Si, substitutional Sc (ScSi), charge 0, spin 1/2, about Cs symmetry, nucleus: Si with 4 Si at 2.35 to 2.36 Å, 5.56 Å from the atom with the most spin, mean of 3 alike by HSE (remark: sensitive to the k-mesh) => net unpaired spin inside the atomic Voronoi polyhedron 0.023 electrons, s-orbital spin population in the atom's PAW sphere 0.002 electrons, p-orbital spin population in the atom's PAW sphere 0.009 electrons
3C-SiC (F-43m, #216), B-for-C substitution (BC), 3C polytype, charge +1, spin 1, about C3v symmetry, nucleus: C with 4 Si at 1.87 to 1.89 Å, 3.08 Å from the atom with the most spin, mean of 3 alike by HSE (remark: the ground state is unsure) => A_iso(¹³C) 1.29 MHz, dipolar part of the ¹³C hyperfine interaction, (A∥ − A_iso)/2 1.63 MHz, net unpaired spin inside the atomic Voronoi polyhedron 0.028 electrons, s-orbital spin population in the atom's PAW sphere 0.001 electrons, p-orbital spin population in the atom's PAW sphere 0.017 electrons